## IORb<sub>3</sub>(11-20) slab in No. 194, 11.6 Å thin film
hybrid DFT (HSE06) results
calculated direct gap E<sub>g</sub>,dir: 1.417 eV

## CSiTi<sub>3</sub>(001) slab in No. 62, 17.6 Å thin film
r2SCAN+D3(BJ)-ATM results
N(E) within ~0.2 eV of E<sub>F</sub>: 0.698 states/eV per atom

## HfMo2Ga2 in P4/mbm, (101) surface, 10.6 Å film
DFT (PBEsol) results
surface energy σ: 2.5 J/m²

## RbCuFCl2 in I4/mcm, (100) surface, 7.3 Å film
DFT (r2SCAN) results
surface energy σ: 0.2 J/m²

## MgO<sub>3</sub>V(110) slab in No. 63, 4.7 Å thin film
DFT (LDA) results
VBM depth below vacuum: 4.8 eV

## La<sub>3</sub>Ru<sub>2</sub>Sn<sub>7</sub> in No. 10, Sn-site In (site 3 of 4), 1 out of 14
hybrid DFT (HSE06) results
substitutional energy: 0.3 eV

## BaAg2Ge2 in I4/mmm, (100) surface, 4.6 Å film
DFT (r2SCAN) results
average nearest-neighbour interatomic distance: 2.695 Å
film thickness measured between the outermost atomic centers: 2.428 Å
shortest interatomic distance: 2.452 Å

## PuRu(110) slab in No. 221, 9.4 Å thin film
mBEEF results
remark: doubtful
net spin moment: 2.3 μ_B/atom

## Ga<sub>4</sub>MnRh<sub>2</sub> in No. 123, neutral Ga-site vacancy, 28 atoms per supercell
DFT (r2SCAN) results
N(E) within ~0.4 eV of E<sub>F</sub>: 0.410 states/eV per atom
spin polarization ratio near the Fermi energy: -6.54 %
total spin magnetic moment of the cell: 0.348 μ_B
largest single-site spin moment (m<sub>max</sub>): 3.638 μ_B

## BaRh<sub>2</sub>Zn(11-20) slab in No. 160, 10.9 Å thin film
MS-B86bl results
N(E) within ~0.2 eV of E<sub>F</sub>: 1.040 states/eV per atom

## Au<sub>4</sub>LaMgZn<sub>2</sub>(10-10) slab in No. 166, 3.9 Å thin film
DFT (PBEsol) results
workfunction: 4.2 eV

## Mo<sub>2</sub>Nb<sub>2</sub>W<sub>3</sub> in No. 166, neutral W-site vacancy (next to 1 Mo, 3 Nb and 4 W), 28 atoms per supercell
r2SCAN+SOC results
N(E) within ~0.4 eV of E<sub>F</sub>: 0.578 states/eV per atom